Compound  Symmetry  Case  Functional  Remark  Result
SnGe  C2/m  +2.25% biaxial strain in the (001) plane, other dimensions held  DFT-PBEsol  -  lowest zone-center optical phonon frequency (negative if imaginary) 41.58 cm^-1
VCo2NiSi2  P21/m  -1% uniaxial strain along [001]  DFT-PBEsol  -  density of states N(E) averaged over approximately EF ± 0.4 eV 0.872 states/eV per atom; strain-induced change in total energy 0.877 meV/atom; longitudinal stress in uniaxial tension (+) or compression (−) -2.389 GPa
Mo3WS8  No. 25  -  rSCAN  -  theoretical band gap Eg 1.0 eV
AlNi2W  No. 225  -  EAM (force field)  -  volume 14 A^3/atom
LaCeSb2Te2  No. 99  -  PET-OMat-S (machine-learned potential)  without LO-TO splitting  highest optical phonon frequency at Γ 132 cm^-1
In2ZnS4  -  free-standing 2D crystal, isotropic in-plane strain of +2.4%  DFT (r2SCAN)  -  lowest zone-center optical phonon frequency (negative if imaginary) 22.57 cm^-1
Mg14SiBi  No. 38  +1.5% (001) biaxial strain  rSCAN  -  density of states N(E) averaged over approximately EF ± 0.4 eV 0.401 states/eV per atom
SnSi7C8  No. 156  -  DFT-PBEsol  -  lowest zone-center optical phonon frequency (negative if imaginary) 77.40 cm^-1; average ε∞ 7.548; isotropically averaged refractive index n(λ → ∞) 2.747; ne − no 0.092
Al3BiO6  No. 6  -  DFT-PBE  -  volume 12 A^3/atom
Nb2Zr3C5  No. 139  at 10 GPa  DFT-PBE  -  (V − V0)/V0 -3.636 %
PdNi3GeSi3  No. 6  -  PET-OMat-S (machine-learned potential)  -  volume 13 A^3/atom
TiSnPb2O6  No. 225  -  DFT-PBEsol  -  theoretical band gap Eg 2.6 eV
Au4Zr3  No. 148  -  DFT-PBEsol  -  E_form -0.6 eV atom⁻¹
InAlPAs  R3m  +6.75% shear strain between [1-100] and [0001]  GLLB-SC  -  theoretical minimum direct band gap 1.435 eV
Ga3InTe4  No. 156  -  PBE+D3(BJ)  -  B0 26 GPa
AlTaTiC  No. 186  -  DFT (r2SCAN)  doubtful  relative energy vs. the P-3m1 ordering with 0% heteroatomic pairs -32.56 meV/atom
FeVN2Cl2  P-6m2  -2% uniaxial strain along [1-100]  rev-vdW-DF2  -  cell parameter a 3.131 angstrom; length of lattice vector c 10.56 angstrom; theoretical density 3.755 g cm⁻³; average nearest-neighbour interatomic distance 2.039 angstrom; minimum distance from Fe to its nearest neighbors 2.403 angstrom; maximum first-shell bond length around iron 2.415 angstrom
Al3Ga2InP6  No. 6  -  DFT-PBEsol  -  P-site bond length averaged over the 4 nearest neighbours 2.394 angstrom
BIn3As4  No. 38  -  DFT-PBEsol  -  E_form 0.1 eV atom⁻¹
SiN2O7  No. 176  -  MACE-MPA-0 (machine-learned potential)  without LO-TO splitting  highest optical phonon frequency at Γ 933 cm^-1
Zn3HgS4  No. 6  +3% (010) biaxial strain  PET-OMAD-S (machine-learned potential)  -  strain-induced change in total energy 13.86 meV/atom; average of the two in-plane principal stresses (tension taken as positive) 3.556 GPa
C15 Laves phase Pd2Ba  -  +1.6% (001) biaxial strain  RPBE  doubtful  density of states N(E) averaged over approximately EF ± 0.2 eV 0.254 states/eV per atom
FeBiLaScO6  No. 146  +1.5% [0001] uniaxial strain  PBE0  not the ground state  magnetic moment 0.5 μB per atom
Nb2MnO6  No. 136  constrained to the MgNb2O6 lattice  DFT-PBEsol  -  magnetic moment 0.6 μB per atom